DFT results

Task: estimate the TASK result for zinc-blende GeSi in F-43m.
Answer: calculated E_g^dir − E_g (TASK) 1.69 eV

Task: estimate the TASK result for orthorhombic MgCd2Se2S in Cmc2_1, no. 36.
Answer: calculated E_g^dir − E_g (TASK) 0.00 eV

Task: estimate the TASK result for ilmenite-type ZnSnO3 in R-3.
Answer: calculated E_g^dir − E_g (TASK) 0.06 eV

Q: What does TASK give for tetragonal CaSnO3 (calcium metastannate) in I4/mcm, no. 140?
A: The calculated E_g^dir − E_g (TASK) is 0.00 eV.

Task: estimate the TASK result for tetragonal HfGe2O6 in P4_2/mnm, no. 136.
Answer: calculated E_g^dir − E_g (TASK) 0.00 eV

Q: What does TASK give for TaSbO5 in C2/c?
A: The calculated E_g^dir − E_g (TASK) is 0.44 eV.

Task: estimate the TASK result for kesterite AZTS.
Answer: calculated E_g^dir − E_g (TASK) 0.00 eV

Q: What does TASK give for Cu2WSe4 in I-42m?
A: The calculated E_g^dir − E_g (TASK) is 0.18 eV.

Task: estimate the TASK result for Ag2BeSnS4 in I-42m.
Answer: calculated E_g^dir − E_g (TASK) 0.00 eV

Task: estimate the TASK result for rhombohedral ScInSe2 (scandium indium selenide) in R-3m, no. 166.
Answer: calculated E_g^dir − E_g (TASK) 0.51 eV

Task: estimate the TASK result for argyrodite-type Ag8SiS6 in Pna2_1, no. 33.
Answer: calculated E_g^dir − E_g (TASK) 0.00 eV

Task: estimate the TASK result for orthorhombic KSc2F7 (potassium scandium fluoride) in Cmmm, no. 65.
Answer: calculated E_g^dir − E_g (TASK) 0.03 eV

Task: estimate the TASK result for rhombohedral AgGaGeO4 in R3c, no. 161.
Answer: calculated E_g^dir − E_g (TASK) 0.00 eV

Task: estimate the TASK result for tetragonal KCuO (potassium copper oxide) in I4/mmm, no. 139.
Answer: calculated E_g^dir − E_g (TASK) 0.08 eV

Q: What does TASK give for Ag4TeS5 in P-1?
A: The calculated E_g^dir − E_g (TASK) is 0.25 eV.

Q: What does TASK give for orthorhombic AgInTeS in I2_12_12_1, no. 24?
A: The calculated E_g^dir − E_g (TASK) is 0.00 eV.